Calculated properties

Pt2Te (10-11) [P63/mmc], thickness t = 12.6 Å
functional: PBEsol
work function: 4.99 eV